double perovskite Sr₂MgWO₆ (I4/m, tetragonal) (biaxial ε_∥ = -3%, (001) plane) was studied in PBE, where its cell length a equals 5.458 Å, its unit-cell parameter c equals 8.268 Å, its density ρ equals 6.464 g/cc, its mean nearest-neighbour (NN) spacing equals 2.071 Å, its d_min(O–first shell) equals 1.916 Å and its maximum first-shell O–neighbour separation r_max equals 2.171 Å. Measurements on unstrained Sr2MgWO6 (tetragonal perovskite, I4/m) find a = 5.588 Å (298 K). Within TPSS, NiAg (Pm3̄m, cubic) is found to have an average electron speed at the Fermi level of 2.438 10⁵ m/s and a maximum local spin moment of 0.256 μ_B. Mg₂CdZn₃O₆ (P3m1, trigonal) was studied in MACE-MPA-0 (machine-learned potential) (remark: without LO-TO splitting), where its top zone-centre optical mode equals 530 cm⁻¹. Within PBE, Pt₃Hg₃Ga₂ (Pm, monoclinic) is found to have an average volume per atom of 21.0 Å^3/atom. Within PET-OMAD-S+D3(BJ) (machine-learned potential), ordered GaTe₀.₅Se₀.₅ (R3m, rhombohedral) (-3.6% (0001) biaxial strain, out-of-plane dimension fixed) (remark: without LO-TO splitting) is found to have a top zone-centre optical mode of 312 cm⁻¹. Li2ClF (P4/mmm) was studied in SevenNet-l3i5 (machine-learned potential), where its average volume per atom equals 13.0 Å^3/atom. hcp Ag (P63/mmc) (-3% biaxial strain in the (0001) plane) was studied in PBE (remark: doubtful), where its total energy per atom referenced to zero strain equals 18.08 meV per atom. Within PBE, HfZrPdAl (F4̄3m, cubic) is found to have an average volume per atom of 18.6 Å^3/atom.